Calculated properties

Formula, Case, Method, Remark, Result
step TiCl4* + H* → TiCl3* + HCl* on the Si-terminated (111) facet of the C54 phase of TiSi2, -, harmonic transition-state theory on optB88-vdW//rev-vdW-DF2, the same calculation in rev-vdW-DF2 missed its lab check on barriers, "log10(kf/s⁻¹) at 200 °C, per site at unit coverages -0.2; log10(kf/s⁻¹) at 300 °C, per site at unit coverages 2.2; log10(kf/s⁻¹) at 400 °C, per site at unit coverages 3.8; log10 of the backward rate constant in site⁻¹ s⁻¹ at 300 °C and unit coverages 8.4"
InAs, "substitutional Sb impurity at the In site (SbIn), charge state +2, free-carrier scattering neglected, defect concentration 1 × 10²⁰ cm⁻³", PBEsol (partly with r2SCAN force constants) + T-matrix and Boltzmann transport, the same calculation in r2SCAN missed its lab check on dopants that give free carriers; the defect's scattering is probably a little low; the host's gap nearly or wholly closes in this functional, lattice thermal conductivity at 300 K with a boundary scattering length of 20 nm 2.67 W/mK; lattice thermal conductivity at 300 K with a boundary scattering length of 100 nm 5.45 W/mK; lattice thermal conductivity at 300 K with a boundary scattering length of 1000 nm 10.8 W/mK
Ni diffusion along the Σ9 (114)[1-10] symmetric tilt grain boundary in bcc W, -, RPBE, the same calculation in r2SCAN missed its lab check; may depend on the cell's width, Ni interstitial(cy) migration barrier along [22-1] 4.20 eV
clean RuAl(110), "C atom (bonded to 3 H and Ga, and to Ru of the surface; one of 2 alike) of intact adsorbed GaMe3, surface coverage 1.00 nm⁻²", r2SCAN ΔSCF on r2SCAN+rVV10 geometries, "its lab check passed, but had no case like this; at best metastable, as a reacted form is lower", BE(C 1s) relative to the Fermi edge with single-line experimental calibration 283.31 eV